Simulation summary

Q: What does LDA give for Ce-doped anatase TiO2 (4 Ce replacing Ti per 8 f.u.) (single quasirandom supercell with P21 symmetry at zero stress, a ≤ b along the ideal anatase axes) (remark: the same calculation in r2SCAN+rVV10 missed its lab check; the anatase cell is probably only metastable; the anatase cell is partly reconstructed; functionals disagree on how polar it is; one mode may be slightly unstable)?
A: The soft-mode frequency along a is 228 cm-1, the soft-mode frequency along b is 228 cm-1, the soft-mode share of the ionic permittivity along a is 0.11, the soft-mode share of the ionic permittivity along b is 0.11 and the soft-mode share of the ionic permittivity along c is 0.15.

Q: What does r2SCAN+rVV10 give for anatase-phase TiO2 in which 1 Ga and 1 V replace Ti atoms in a cell of 16 formula units (most stable arrangement identified, P1 cell fully relaxed at 0 GPa, ideal anatase axis convention with a ≤ b) (remark: this method missed its lab check; the cell is polar, so this may be a frozen ferroelectric's response)?
A: The soft-mode frequency along a is 258 cm-1, the soft-mode frequency along b is 264 cm-1, the soft-mode frequency along c is 333 cm-1, the soft-mode share of the ionic permittivity along a is 0.49, the soft-mode share of the ionic permittivity along b is 0.39 and the soft-mode share of the ionic permittivity along c is 0.15.

Q: What does r2SCAN+rVV10 give for the 8-formula-unit SrZrO3 perovskite supercell with 1 Ge substituted for Zr (P-1, stress-free, axes apc ≤ bpc ≤ cpc) (remark: this method missed its lab check)?
A: The soft-mode frequency along a is 77 cm-1, the soft-mode frequency along b is 77 cm-1, the soft-mode frequency along c is 231 cm-1, the soft-mode share of the ionic permittivity along a is 0.15, the soft-mode share of the ionic permittivity along b is 0.20 and the soft-mode share of the ionic permittivity along c is 0.11.

Task: estimate the LDA result for Gd-substituted SrZrO3 perovskite (2 Gd replacing Sr, 1 Sr vacancy, 8-f.u. cell) (most stable configuration found, stress-free, Pm symmetry, pseudocubic setting (a ≤ b ≤ c)) (remark: the same calculation in r2SCAN+rVV10 missed its lab check).
Answer: soft-mode frequency along a 88 cm-1, soft-mode frequency along b 231 cm-1, soft-mode frequency along c 206 cm-1, soft-mode share of the ionic permittivity along a 0.20, soft-mode share of the ionic permittivity along b 0.12 and soft-mode share of the ionic permittivity along c 0.10

Q: What does PBEsol give for the 8-formula-unit CaTiO3 perovskite supercell with 6 Pb substituted for Ca (a single unstressed quasirandom supercell of Pmm2 symmetry, pseudocubic cell edges a ≤ b ≤ c) (remark: the same calculation in r2SCAN+rVV10 missed its lab check; functionals give different forms of the perovskite cell; the cell is polar, so this may be a frozen ferroelectric's response)?
A: The soft-mode frequency along a is 91 cm-1, the soft-mode frequency along b is 106 cm-1, the soft-mode frequency along c is 128 cm-1, the soft-mode share of the ionic permittivity along a is 0.22, the soft-mode share of the ionic permittivity along b is 0.18 and the soft-mode share of the ionic permittivity along c is 0.10.

Task: estimate the r2SCAN+rVV10 result for an anatase TiO2 supercell of 16 formula units with 1 Bi and 1 Ta substituting for Ti (most stable arrangement identified, P1 cell fully relaxed at 0 GPa, ideal anatase axis convention with a ≤ b) (remark: this method missed its lab check; the cell is polar, so this may be a frozen ferroelectric's response).
Answer: soft-mode frequency along a 252 cm-1, soft-mode frequency along b 230 cm-1, soft-mode frequency along c 300 cm-1, soft-mode share of the ionic permittivity along a 0.14, soft-mode share of the ionic permittivity along b 0.17 and soft-mode share of the ionic permittivity along c 0.20

Task: estimate the LDA result for TiO2:Zn,Ta (rutile, 2 Zn_Ti + 4 Ta_Ti in 12 f.u.) (lowest arrangement found, stress-free, space group Cmmm, the ideal rutile cell's axes a ≤ b) (remark: the same calculation in r2SCAN+rVV10 missed its lab check; undoped rutile TiO2 comes out much too soft).
Answer: soft-mode frequency along a 76 cm-1, soft-mode frequency along b 76 cm-1, soft-mode frequency along c 121 cm-1, soft-mode share of the ionic permittivity along a 0.21, soft-mode share of the ionic permittivity along b 0.21 and soft-mode share of the ionic permittivity along c 0.32

Task: estimate the LDA result for rock-salt MgO with 1 Zn for Mg in 16 formula units (stress-free, space group Im-3m, pseudocubic axes a ≤ b ≤ c) (remark: the same calculation in r2SCAN+rVV10 missed its lab check).
Answer: soft-mode frequency along a 397 cm-1, soft-mode frequency along b 397 cm-1, soft-mode frequency along c 397 cm-1, soft-mode share of the ionic permittivity along a 0.15, soft-mode share of the ionic permittivity along b 0.15 and soft-mode share of the ionic permittivity along c 0.15

Task: estimate the LDA result for the 8-formula-unit SrTiO3 perovskite supercell with 4 Ba substituted for Sr (one quasi-random cell, (111) film at 0% biaxial strain, space group Cc, pseudocubic axes a ≤ b ≤ c) (remark: the same calculation in r2SCAN+rVV10 missed its lab check; for one orientation of the dopants; the cell is polar, so this may be a frozen ferroelectric's response; r2SCAN+rVV10 missed a lab check of how strain shifts anatase's soft mode; omits the quantum motion that keeps real SrTiO3 non-polar).
Answer: soft-mode frequency along a 82 cm-1, soft-mode frequency along b 82 cm-1, soft-mode frequency along c 82 cm-1, soft-mode share of the ionic permittivity along a 0.53, soft-mode share of the ionic permittivity along b 0.14 and soft-mode share of the ionic permittivity along c 0.14

Q: What does LDA give for Ca-substituted BaTiO3 perovskite (1 Ca replacing Ti, 1 O vacancy, 8-f.u. cell) (most stable configuration found, stress-free, Pm symmetry, pseudocubic setting (a ≤ b ≤ c)) (remark: the same calculation in r2SCAN+rVV10 missed its lab check; functionals give different space groups; the cell is polar, so this may be a frozen ferroelectric's response)?
A: The soft-mode frequency along a is 68 cm-1, the soft-mode share of the ionic permittivity along a is 0.29 and the soft-mode share of the ionic permittivity along c is 0.21.

Q: What does PBEsol give for layered perovskite Sr5Ti4O13 (Ruddlesden-Popper type) with Ca occupying 1 of the Sr sites in every 2 formula units (zero-stress equilibrium, P1 structure, high-symmetry RP parent axes a ≤ b) (remark: the same calculation in r2SCAN+rVV10 missed its lab check; the cell is polar, so this may be a frozen ferroelectric's response)?
A: The soft-mode frequency along a is 35 cm-1, the soft-mode frequency along b is 47 cm-1, the soft-mode frequency along c is 157 cm-1, the soft-mode share of the ionic permittivity along a is 0.86, the soft-mode share of the ionic permittivity along b is 0.25 and the soft-mode share of the ionic permittivity along c is 0.10.

Q: What does LDA give for perovskite KTaO3 with 4 Na for K in 8 formula units (one quasi-random cell, stress-free, space group Pmmm, pseudocubic axes a ≤ b ≤ c) (remark: the same calculation in r2SCAN+rVV10 missed its lab check; functionals give different space groups; the soft mode is very sensitive to the pseudopotentials)?
A: The soft-mode frequency along a is 37 cm-1, the soft-mode frequency along b is 61 cm-1, the soft-mode frequency along c is 74 cm-1, the soft-mode share of the ionic permittivity along a is 0.90, the soft-mode share of the ionic permittivity along b is 0.65 and the soft-mode share of the ionic permittivity along c is 0.70.

Q: What does LDA give for (Ga, Ta) co-doped BaZrO3 perovskite (1 Ga and 1 Ta on Zr sites per 8 f.u.) (lowest-energy configuration found, zero stress, space group P4/m, pseudocubic axes with a ≤ b ≤ c) (remark: the same calculation in r2SCAN+rVV10 missed its lab check)?
A: The soft-mode frequency along a is 113 cm-1, the soft-mode frequency along b is 113 cm-1, the soft-mode frequency along c is 127 cm-1, the soft-mode share of the ionic permittivity along a is 0.14, the soft-mode share of the ionic permittivity along b is 0.14 and the soft-mode share of the ionic permittivity along c is 0.53.

Task: estimate the LDA result for the 8-formula-unit BaZrO3 perovskite supercell with 1 Si substituted for Zr (relaxed to zero stress, space group P1, pseudocubic lattice a ≤ b ≤ c) (remark: the same calculation in r2SCAN+rVV10 missed its lab check; functionals disagree on how polar it is).
Answer: soft-mode frequency along a 38 cm-1, soft-mode frequency along b 31 cm-1, soft-mode frequency along c 30 cm-1, soft-mode share of the ionic permittivity along a 0.28, soft-mode share of the ionic permittivity along b 0.74 and soft-mode share of the ionic permittivity along c 0.73

Task: estimate the PBEsol result for the RP-type layered perovskite Sr4Hf3O10 (P21/c film, (001) orientation, biaxial strain of +2%, a ≤ b along the ideal Ruddlesden-Popper axes) (remark: the same calculation in r2SCAN+rVV10 missed its lab check; the Ruddlesden-Popper cell can't hold tilts that may lower it; r2SCAN+rVV10 missed a lab check of how strain shifts anatase's soft mode).
Answer: soft-mode frequency along a 90 cm-1, soft-mode frequency along b 90 cm-1, soft-mode frequency along c 123 cm-1, soft-mode share of the ionic permittivity along a 0.21, soft-mode share of the ionic permittivity along b 0.21 and soft-mode share of the ionic permittivity along c 0.15

Q: What does LDA give for TiO2:Gd,F (rutile, 1 Gd_Ti + 1 F_O in 16 f.u.) (lowest in energy of the arrangements tried, relaxed to σij = 0, Cm space group, indexed on the ideal rutile cell with a ≤ b) (remark: the same calculation in r2SCAN+rVV10 missed its lab check; the rutile cell can't hold a distortion that may lower it; the cell is polar, so this may be a frozen ferroelectric's response; undoped rutile TiO2 comes out much too soft)?
A: The soft-mode frequency along a is 96 cm-1, the soft-mode frequency along b is 155 cm-1, the soft-mode frequency along c is 66 cm-1, the soft-mode share of the ionic permittivity along a is 0.16, the soft-mode share of the ionic permittivity along b is 0.19 and the soft-mode share of the ionic permittivity along c is 0.41.

Q: What does PBEsol give for TiO2:P,Li (rutile, 3 P_Ti + 1 Li_Ti in 16 f.u.) (lowest-energy config. found, stress = 0, SG P1, ideal rutile axes, a ≤ b) (remark: the same calculation in r2SCAN+rVV10 missed its lab check; the rutile cell can't hold a distortion that may lower it; the cell is polar, so this may be a frozen ferroelectric's response; undoped rutile TiO2 comes out much too soft)?
A: The soft-mode frequency along a is 221 cm-1, the soft-mode frequency along b is 82 cm-1, the soft-mode frequency along c is 275 cm-1, the soft-mode share of the ionic permittivity along a is 0.10, the soft-mode share of the ionic permittivity along b is 0.13 and the soft-mode share of the ionic permittivity along c is 0.09.

Task: estimate the LDA result for the anatase polymorph of TiO2 doped substitutionally with 1 Bi (for Ti) and interstitially with 1 H per 16 formula units (lowest-energy config. found, stress = 0, SG Pm, ideal anatase axes a ≤ b) (remark: the same calculation in r2SCAN+rVV10 missed its lab check).
Answer: soft-mode frequency along a 255 cm-1, soft-mode frequency along b 242 cm-1, soft-mode frequency along c 359 cm-1, soft-mode share of the ionic permittivity along a 0.31, soft-mode share of the ionic permittivity along b 0.19 and soft-mode share of the ionic permittivity along c 0.18

Q: What does LDA give for anatase TiO2 with 1 Er for Ti and 1 F for O in 16 formula units (lowest arrangement found, stress-free, space group Pmm2, the ideal anatase cell's axes a ≤ b) (remark: the same calculation in r2SCAN+rVV10 missed its lab check; functionals disagree on whether it's polar; the cell is polar, so this may be a frozen ferroelectric's response)?
A: The soft-mode frequency along a is 34 cm-1, the soft-mode frequency along b is 22 cm-1, the soft-mode frequency along c is 317 cm-1, the soft-mode share of the ionic permittivity along a is 0.11, the soft-mode share of the ionic permittivity along b is 0.78 and the soft-mode share of the ionic permittivity along c is 0.26.

Q: What does r2SCAN+rVV10 give for an anatase-based superlattice with TiO2 and SiO2 layers parallel to the (100) plane (2/2 layers, no applied stress, P2/m structure, ideal anatase setting) (remark: this method missed its lab check)?
A: The soft-mode frequency along a is 411 cm-1, the soft-mode frequency along b is 265 cm-1, the soft-mode frequency along c is 327 cm-1, the soft-mode share of the ionic permittivity along a is 0.31, the soft-mode share of the ionic permittivity along b is 0.19 and the soft-mode share of the ionic permittivity along c is 0.29.

Q: What does LDA give for an anatase TiO2 supercell of 16 formula units with 1 Sc and 1 Sb substituting for Ti (lowest-energy config. found, stress = 0, SG Pm, ideal anatase axes a ≤ b) (remark: the same calculation in r2SCAN+rVV10 missed its lab check)?
A: The soft-mode frequency along a is 252 cm-1, the soft-mode frequency along b is 248 cm-1, the soft-mode frequency along c is 328 cm-1, the soft-mode share of the ionic permittivity along a is 0.33, the soft-mode share of the ionic permittivity along b is 0.52 and the soft-mode share of the ionic permittivity along c is 0.19.

Q: What does r2SCAN+rVV10 give for a (111)-oriented rock-salt MgO/CaO superlattice (layers 3 and 1 cation planes thick, unstressed R-3m cell, pseudo-cubic axes ordered a ≤ b ≤ c) (remark: this method missed its lab check)?
A: The soft-mode frequency along a is 355 cm-1, the soft-mode frequency along b is 355 cm-1, the soft-mode frequency along c is 355 cm-1, the soft-mode share of the ionic permittivity along a is 0.23, the soft-mode share of the ionic permittivity along b is 0.23 and the soft-mode share of the ionic permittivity along c is 0.23.

Q: What does PBEsol give for the Ruddlesden-Popper phase Sr5Ti4O13 with 2 K-for-Sr and 2 Ta-for-Ti substitutions per 2 formula units (lowest-energy arrangement found, stress-free, space group C2, axes of the ideal Ruddlesden-Popper cell with a ≤ b) (remark: the same calculation in r2SCAN+rVV10 missed its lab check; the cell is polar, so this may be a frozen ferroelectric's response)?
A: The soft-mode frequency along a is 32 cm-1, the soft-mode frequency along b is 32 cm-1, the soft-mode frequency along c is 104 cm-1, the soft-mode share of the ionic permittivity along a is 0.14, the soft-mode share of the ionic permittivity along b is 0.21 and the soft-mode share of the ionic permittivity along c is 0.18.

Task: estimate the r2SCAN+rVV10 result for anatase TiO2:Lu,F (1 Lu replacing Ti, 1 F replacing O, 16-formula-unit cell) (lowest-energy config. found, stress = 0, SG Pm, ideal anatase axes a ≤ b) (remark: this method missed its lab check; functionals disagree on whether it's polar; the cell is polar, so this may be a frozen ferroelectric's response).
Answer: soft-mode frequency along a 247 cm-1, soft-mode frequency along b 42 cm-1, soft-mode frequency along c 315 cm-1, soft-mode share of the ionic permittivity along a 0.60, soft-mode share of the ionic permittivity along b 0.33 and soft-mode share of the ionic permittivity along c 0.38

Q: What does r2SCAN+rVV10 give for perovskite BaTiO3 with 1 Mg for Ti and 1 W for Ti in 8 formula units (lowest arrangement found, stress-free, space group Cm, pseudocubic axes a ≤ b ≤ c) (remark: this method missed its lab check; the cell is polar, so this may be a frozen ferroelectric's response)?
A: The soft-mode frequency along a is 87 cm-1, the soft-mode frequency along b is 87 cm-1, the soft-mode frequency along c is 143 cm-1, the soft-mode share of the ionic permittivity along a is 0.23, the soft-mode share of the ionic permittivity along b is 0.23 and the soft-mode share of the ionic permittivity along c is 0.16.

Q: What does PBEsol give for (La, Na) co-doped Ruddlesden-Popper Sr4Ti3O10 (1 La and 1 Na on Sr sites per 2 formula units) (lowest-energy arrangement found, stress-free, space group P1, axes of the ideal Ruddlesden-Popper cell with a ≤ b) (remark: the same calculation in r2SCAN+rVV10 missed its lab check; the Ruddlesden-Popper cell can't hold tilts that may lower it; the cell is polar, so this may be a frozen ferroelectric's response)?
A: The soft-mode frequency along a is 96 cm-1, the soft-mode frequency along b is 112 cm-1, the soft-mode frequency along c is 339 cm-1, the soft-mode share of the ionic permittivity along a is 0.22, the soft-mode share of the ionic permittivity along b is 0.27 and the soft-mode share of the ionic permittivity along c is 0.41.

Q: What does r2SCAN+rVV10 give for a (110) superlattice of perovskite SrTiO3 and CaTiO3 (1 and 3 cation planes in turn, stress-free, space group Pcc2, pseudocubic axes a ≤ b) (remark: this method missed its lab check; the cell is polar, so this may be a frozen ferroelectric's response; omits the quantum motion that keeps real SrTiO3 non-polar)?
A: The soft-mode frequency along a is 86 cm-1, the soft-mode frequency along b is 86 cm-1, the soft-mode frequency along c is 91 cm-1, the soft-mode share of the ionic permittivity along a is 0.17, the soft-mode share of the ionic permittivity along b is 0.17 and the soft-mode share of the ionic permittivity along c is 0.44.

Q: What does PBEsol give for an anatase TiO2 supercell of 12 formula units with 2 Mg and 4 Sb substituting for Ti (most stable ordering identified (P-1), optimized at zero stress, undistorted anatase axes labeled so that a ≤ b) (remark: the same calculation in r2SCAN+rVV10 missed its lab check)?
A: The soft-mode frequency along a is 257 cm-1, the soft-mode frequency along b is 99 cm-1, the soft-mode frequency along c is 374 cm-1, the soft-mode share of the ionic permittivity along a is 0.14, the soft-mode share of the ionic permittivity along b is 0.28 and the soft-mode share of the ionic permittivity along c is 0.11.

Task: estimate the LDA result for CaO:Sr (rock salt, 2 Sr_Ca in 16 f.u.) (one quasi-random cell, stress-free, space group Fmmm, pseudocubic axes a ≤ b ≤ c) (remark: the same calculation in r2SCAN+rVV10 missed its lab check).
Answer: soft-mode frequency along a 251 cm-1, soft-mode frequency along b 251 cm-1, soft-mode frequency along c 249 cm-1, soft-mode share of the ionic permittivity along a 0.34, soft-mode share of the ionic permittivity along b 0.34 and soft-mode share of the ionic permittivity along c 0.68

Q: What does r2SCAN+rVV10 give for rock-salt SrO with 8 Ba for Sr in 16 formula units (one quasi-random cell, stress-free, space group P1, pseudocubic axes a ≤ b ≤ c) (remark: this method missed its lab check)?
A: The soft-mode frequency along a is 96 cm-1, the soft-mode frequency along b is 129 cm-1, the soft-mode frequency along c is 129 cm-1, the soft-mode share of the ionic permittivity along a is 0.23, the soft-mode share of the ionic permittivity along b is 0.19 and the soft-mode share of the ionic permittivity along c is 0.22.

Task: estimate the r2SCAN+rVV10 result for CaO:Ba (rock salt, 8 Ba_Ca in 16 f.u.) (single quasirandom supercell with P1 symmetry at zero stress, pseudocubic axes a, b, c from shortest to longest) (remark: this method missed its lab check).
Answer: soft-mode frequency along a 147 cm-1, soft-mode frequency along b 156 cm-1, soft-mode frequency along c 171 cm-1, soft-mode share of the ionic permittivity along a 0.08, soft-mode share of the ionic permittivity along b 0.15 and soft-mode share of the ionic permittivity along c 0.10